Computed values

Q: What does DD-RSH-CAM give for K on Zn's site in MgZnO2 in Pmc21 (an ordered alloy) (remark: a further charge may be stable; this method missed its lab check)?
A: The q_max (stable charge states) is 1 e and the lowest value of q among the stable charge states is -1 e.

Q: What does PBEsol ΔSCF on r2SCAN+rVV10 geometries give for a surface Ir atom (bonded to 9 Ir, and to O of the adsorbate; 1.2 Å below the adsorbate-free surface's top heavy atom; one of 3 alike) beside intact adsorbed Ti(OMe)4 on Ir(111), with a quarter layer of O in fcc hollows (2×2) (coverage 0.98 per nm²) (remark: its lab check passed, but had no case like this; a bond of the surface opens)?
A: The Ir 4f7/2 BE (vs. EF, one-point calibration to experiment) is 60.77 eV and the Ir 4f7/2 relative binding energy (substrate line set to zero) is -0.04 eV.

Q: What does PBEsol give for Mo at the Σ = 9 (114)[11̄0] symmetric tilt grain boundary in fcc Rh (areal solute density 0.82 atoms/nm²) (remark: the same calculation in r2SCAN missed its lab check)?
A: The lowest segregation energy E_seg,min with respect to the most stable solute site in bulk Rh (negative if bound) is -0.21 eV.

Task: estimate the r²SCAN result for the (Oᵢ–Cᵢ) defect complex in 4H-silicon carbide in P6₃mc (4H polytype, charge -1, Cs symmetry, local vibrational mode: the 4th highest of 5 found about its light atoms, mostly of atoms other than the defect's C and O, in a phonon gap) (remark: its lab check passed, but had no case like this).
Answer: harm. freq. 699 cm⁻¹, harmonic frequency with ¹³C substituted for ¹²C at the defect C atom 697 cm⁻¹ and harmonic frequency ω with the defect oxygen atom labeled as ¹⁸O instead of ¹⁶O 697 cm⁻¹

Q: What does PBEsol on HSE06 geometries give for Ni on Hf's site in HfSiO4 in I41/amd (charge -2, spin 1, about C2v symmetry, nucleus: Si with 4 O at 1.61 to 1.64 Å, 3.71 Å from the atom with the most spin, mean of 2 alike) (remark: the isotropic part lacks core polarization)?
A: The isotropic hyperfine interaction with the ²⁹Si nucleus is -2.60 MHz and the ²⁹Si anisotropic HFCC A_aniso (A∥ = A_iso + 2A_aniso) is -0.54 MHz.

Q: What does PBEsol give for W on Ta's site at the ⟨100⟩ edge dislocation in Ta in Im-3m (Burgers vector ⟨100⟩, line along ⟨011⟩, glide plane (011), one defect per 9.3 Å of line)?
A: The nearest-neighbor distance of W at the dislocation core is 2.62 angstrom, the Löwdin charge on W at the dislocation core is 0.06 e, the distance from the dislocation core center to the most stable site is 1.2 angstrom and the excess Voronoi cell volume at its preferred segregation site in the solute-free core is -9.6 %.

Task: estimate the rev-vdW-DF2 result for HCHO* → HCO* + H* on Mo(110) precovered with 10.7 O/nm² (periodic surface cell of 1.12 square nanometres) (remark: this method missed its lab check on clean surfaces' barriers; the layer rearranges into a lower form than its reference; the layer has a lower arrangement that the search missed).
Answer: reverse activation energy relative to the separately adsorbed products 1.01 eV

Task: estimate the harmonic transition-state theory on RPBE//rev-vdW-DF2 result for the reaction HfCp2Cl2* → HfCpCl2* + (Cp)* on Hf/N-terminated HfN(100) (remark: DFT didn't follow the whole path).
Answer: log10 of the forward rate constant in s⁻¹ at 200 °C -0.1, log10 of the forward rate constant in s⁻¹ at 300 °C 2.0, log10 of the forward rate constant in s⁻¹ at 400 °C 3.5, log10 of the reverse rate constant in s⁻¹ at 300 °C, per site at unit coverages -4.0 and base-10 logarithm of the reactive sticking coefficient at 300 °C -10.4

Q: What does HSE06 give for the (Sn(Hf)–Al(Hf)) defect complex in m-hafnium dioxide (charge 0, spin 1/2, about C1 symmetry, nucleus: O with 1 Al at 2.11 Å, 1 Hf at 2.28 Å and 1 Sn at 2.28 Å, with the most spin) (remark: a lower, rearranged state exists)?
A: The isotropic ¹⁷O HFCC is -49.1 MHz, the ¹⁷O dipolar hyperfine coupling T (A∥ = a_iso + 2T) is -129 MHz, the electric quadrupole interaction constant eQV_zz/h of O-17 is -14.2 MHz, the η_EFG is 0.20, the ∫(ρ↑ − ρ↓) dV over the atom's Voronoi cell is 0.885 electrons and the atomic s spin population ρs (PAW sphere) is 0.013 electrons.

Q: What does PBEsol (partly with r2SCAN force constants) + T-matrix and Boltzmann transport give for a Fᵢ center in diamond (carbon) (N_defect = 1e20 cm^-3, charge state -1, free-carrier scattering omitted) (remark: the same calculation in r2SCAN missed its lab check on dopants that give free carriers; from a small supercell, whose images affect the defect strongly; rough, as an atom is too loosely held to be harmonic)?
A: The avg. phonon-defect scattering rate (ΔIFC only, f = 4 THz) is 0.38 ns⁻¹, the avg. phonon-defect scattering rate (ΔIFC only, f = 6 THz) is 3.3 ns⁻¹, the avg. phonon-defect scattering rate (ΔIFC only, f = 8 THz) is 46 ns⁻¹, the avg. phonon-defect scattering rate (ΔIFC only, f = 12 THz) is 140 ns⁻¹, the avg. phonon-defect scattering rate (ΔIFC only, f = 16 THz) is 110 ns⁻¹ and the avg. phonon-defect scattering rate (ΔIFC only, f = 24 THz) is 110 ns⁻¹.

Q: What does r2SCAN+rVV10 give for the reaction Si-O + H2 → Si-H + H-O of one molecule with one Si-O bond in amorphous La2Si2O7 (at one 1.63 Å bond picked as typical, with the attacked Si bonded to 4 O, and the leaving O to 1 Si and 2 La at angles of 103° and 134° to the bond) (remark: a learned potential made the glass; other bonds change too; the highest of 2 saddles)?
A: The zero-point energy correction to the transition-state energy relative to the free gas and the empty glass is 0.18 eV.

Task: estimate the r²SCAN result for an In atom (bonded to 6 O; 3.79 Å from the defect) at interstitial H (charge -1; as a hydroxyl; nearest metals In at 2.5 Å, Ga at 2.7 Å, In at 2.8 Å, In at 2.8 Å and Ga at 2.9 Å) in amorphous In-Ga oxide (In:Ga = 2:1) (remark: not checked against measurements; a learned potential made the glass; it may ionize in a larger cell; metals trap two of the electrons, and in HSE06 such forms are almost never as stable as charge +1; includes a lasting rearrangement of the glass; without the cell's charged background, about 0.2 eV higher per unit of positive charge; with the core hole its sign may differ).
Answer: ΔEB(In 1s, initial state) with respect to the pristine-film In average 0.16 eV and initial-state In 1s core-level binding energy shift relative to the same atom in the defect-free structure -0.22 eV

Task: estimate the r2SCAN ΔSCF result for a Zn atom (with a share of the trapped electrons; neighbours O at 1.94, 2.01 and 2.22 Å; nearest metal Zn at 2.32 Å; 2.02 Å from the defect) at an O vacancy holding one H (charge -1; as H on metal; the missing O was bonded to 5 Zn; nearest metals Zn at 2.0 Å, Zn at 2.0 Å, Zn at 2.2 Å, Zn at 2.4 Å and Zn at 2.5 Å) in amorphous Ga-Zn oxide (Ga:Zn = 1:5) (remark: not checked against measurements; a learned potential made the glass; it may ionize in a larger cell; metals trap two of the electrons, and in HSE06 such forms are almost never as stable as charge +1; without the cell's charged background, about 0.2 eV higher per unit of positive charge).
Answer: Zn 2p binding energy relative to the average for zinc in the defect-free film -0.53 eV

Task: estimate the HSE06 result for an Os(Zr) center in m-zirconium oxide (charge +2, spin 1, about C1 symmetry, nucleus: O with 1 Os at 1.93 Å and 2 Zr at 2.19 to 2.21 Å, 1.93 Å from the atom with the most spin).
Answer: isotropic ¹⁷O HFCC -6.56 MHz, ¹⁷O dipolar hyperfine coupling T (A∥ = a_iso + 2T) -10.6 MHz, electric quadrupole interaction constant eQV_zz/h of O-17 -6.15 MHz, η_EFG 0.25, ∫(ρ↑ − ρ↓) dV over the atom's Voronoi cell 0.179 electrons and atomic s spin population ρs (PAW sphere) 0.003 electrons

Q: What does HSE06 ΔSCF on r2SCAN+rVV10 geometries give for a C atom (in C8H13Pt; bonded to H, 2 C and Pt; one of 4 alike) of reacted Pt(MeCp)Me3 (split into C8H13Pt (on Ge) and CH3 (on Ge)) on bare Ge(100), with buckled dimers (p(2×2)) (coverage 0.78 per nm²) (remark: its lab check passed, but had no case like this; other products may be lower)?
A: The BE(C 1s) relative to E_vac of the surface prior to adsorption (single-line experimental calibration) is 289.44 eV.

Q: What does rev-vdW-DF2 give for a bilayer of GaSe-type GaInS2 (S-Ga-In-S from the bottom) on GaSe in AbbA CbbC stacking (sites labeled bottom to top, uppercase for anions and lowercase for cations, strained to the same lattice parameter) (remark: not checked against measurements)?
A: The potential step (top vacuum minus bottom vacuum) is -347.7 mV, the interlayer shear mode (SM) frequency for rigid layers is 15.5 cm⁻¹ and the ω_LBM (rigid layers) is 25.3 cm⁻¹.